DFT results

crystal  space group  theory  d ln μ/d ln V of the magnetic moment μ  bulk modulus of elasticity [GPa]
Ti2PdCu  P4/mmm, #123  r2SCAN  0.95  143
CrNi5  Cmmm, #65  r2SCAN  1.99  195
CoNb4S8  P63/mmc, #194  r2SCAN  0.78  71.5
Mn3CoPt12  P4/mmm, #123  r2SCAN  0.37  232
Sc6In2N  Fm-3m, #225  r2SCAN  1.20  80.8
Ba2CaBiO6  R-3  r2SCAN  0.18  98.7
FePt3Zn2  P4/mmm, #123  r2SCAN  0.30  197
Zr2Fe  I4/mcm  r2SCAN  2.16  101